Computed values

Q: What does r²SCAN give for intermetallic Ca₂Ni₃RhGa₄ [P-4m2, tetragonal]?
A: The reflectance at 450 nm is 55 %, the reflectance at 550 nm is 64 %, the reflectance at 633 nm is 67 % and the reflectance at 650 nm is 67 %.

Q: What does r²SCAN give for ordered Hf₀.₅Zr₀.₅Ga [I4₁md, tetragonal]?
A: The reflectance at 450 nm is 43 %, the reflectance at 550 nm is 42 %, the reflectance at 633 nm is 48 % and the reflectance at 650 nm is 49 %.

Q: What does r²SCAN give for intermetallic Sr₂Pt₃CuGa₄ [P-4m2, tetragonal]?
A: The reflectance at 450 nm is 60 %, the reflectance at 550 nm is 61 %, the reflectance at 633 nm is 65 % and the reflectance at 650 nm is 66 %.

Task: estimate the r²SCAN result for Pt₈Te (platinum telluride) [I4/mmm, tetragonal].
Answer: reflectance at 450 nm 67 %, reflectance at 550 nm 69 %, reflectance at 633 nm 72 % and reflectance at 650 nm 73 %

Q: What does r²SCAN give for Sc₃RhPtGa₃Ge [P-6, hexagonal]?
A: The reflectance at 450 nm is 49 %, the reflectance at 550 nm is 52 %, the reflectance at 633 nm is 53 % and the reflectance at 650 nm is 53 %.

Q: What does r²SCAN give for Rh₂SiAs [Pmc2₁, orthorhombic]?
A: The reflectance at 450 nm is 47 %, the reflectance at 550 nm is 50 %, the reflectance at 633 nm is 48 % and the reflectance at 650 nm is 49 %.

Task: estimate the r²SCAN result for intermetallic LaAuAl [Imm2, orthorhombic].
Answer: reflectance at 450 nm 53 %, reflectance at 550 nm 51 %, reflectance at 633 nm 51 % and reflectance at 650 nm 52 %

Task: estimate the r²SCAN result for intermetallic Y₂TiIr₃ [P6₃/mmc, hexagonal].
Answer: reflectance at 450 nm 51 %, reflectance at 550 nm 51 %, reflectance at 633 nm 57 % and reflectance at 650 nm 58 %

Q: What does r²SCAN give for BaZn2In9 [P6/mmm]?
A: The reflectance at 450 nm is 81 %, the reflectance at 550 nm is 80 %, the reflectance at 633 nm is 80 % and the reflectance at 650 nm is 81 %.

Task: estimate the r²SCAN result for ordered BaSn₀.₅Ge₀.₅ [P2₁/m, monoclinic].
Answer: reflectance at 450 nm 46 %, reflectance at 550 nm 41 %, reflectance at 633 nm 42 % and reflectance at 650 nm 41 %

Task: estimate the r²SCAN result for intermetallic Hf₂Rh₃Sn [P-3m1, trigonal].
Answer: reflectance at 450 nm 41 %, reflectance at 550 nm 38 %, reflectance at 633 nm 42 % and reflectance at 650 nm 42 %

Task: estimate the r²SCAN result for Mg₂Cu₃Ge (magnesium copper germanide) [P6₃/mmc, hexagonal].
Answer: reflectance at 450 nm 63 %, reflectance at 550 nm 66 %, reflectance at 633 nm 60 % and reflectance at 650 nm 61 %

Task: estimate the r²SCAN result for GaZr₆N₄ (gallium zirconium nitride) [Cmcm, orthorhombic].
Answer: reflectance at 450 nm 52 %, reflectance at 550 nm 51 %, reflectance at 633 nm 57 % and reflectance at 650 nm 58 %

Q: What does r²SCAN+rVV10 give for intermetallic Ba₂Au₃InBi₄ [P-4m2, tetragonal]?
A: The reflectance at 450 nm is 50 %, the reflectance at 550 nm is 50 %, the reflectance at 633 nm is 53 % and the reflectance at 650 nm is 53 %.

Task: estimate the r²SCAN result for Ag2Zn2Al3 [P21/c].
Answer: reflectance at 450 nm 77 %, reflectance at 550 nm 77 %, reflectance at 633 nm 78 % and reflectance at 650 nm 78 %

Q: What does r²SCAN give for YNiBC [P4/nmm]?
A: The reflectance at 450 nm is 46 %, the reflectance at 550 nm is 48 %, the reflectance at 633 nm is 49 % and the reflectance at 650 nm is 50 %.

Q: What does r²SCAN give for Sc2AgGa9 [P4/mmm]?
A: The reflectance at 450 nm is 75 %, the reflectance at 550 nm is 76 %, the reflectance at 633 nm is 76 % and the reflectance at 650 nm is 76 %.

Q: What does r²SCAN give for intermetallic La₃Ir₈Sn [R3m, rhombohedral]?
A: The reflectance at 450 nm is 55 %, the reflectance at 550 nm is 63 %, the reflectance at 633 nm is 67 % and the reflectance at 650 nm is 68 %.

Task: estimate the r²SCAN result for HfGa2Al [I-4m2].
Answer: reflectance at 450 nm 59 %, reflectance at 550 nm 51 %, reflectance at 633 nm 47 % and reflectance at 650 nm 47 %

Q: What does r²SCAN give for intermetallic Ru₃Pt₅ [P4/mmm, tetragonal]?
A: The reflectance at 450 nm is 73 %, the reflectance at 550 nm is 74 %, the reflectance at 633 nm is 76 % and the reflectance at 650 nm is 77 %.

Task: estimate the r²SCAN result for Sr₃Pt₇B₂ (strontium platinum boride) [R-3m, rhombohedral].
Answer: reflectance at 450 nm 49 %, reflectance at 550 nm 55 %, reflectance at 633 nm 61 % and reflectance at 650 nm 62 %

Q: What does r²SCAN give for intermetallic Pd₈PtAl₂ [C2/m, monoclinic]?
A: The reflectance at 450 nm is 57 %, the reflectance at 550 nm is 62 %, the reflectance at 633 nm is 65 % and the reflectance at 650 nm is 66 %.

Task: estimate the r²SCAN result for ScRhB4 [Cmmm].
Answer: reflectance at 450 nm 50 %, reflectance at 550 nm 46 %, reflectance at 633 nm 43 % and reflectance at 650 nm 42 %

Q: What does r²SCAN give for intermetallic YMg₁₄Ni [Amm2, orthorhombic]?
A: The reflectance at 450 nm is 81 %, the reflectance at 550 nm is 81 %, the reflectance at 633 nm is 82 % and the reflectance at 650 nm is 82 %.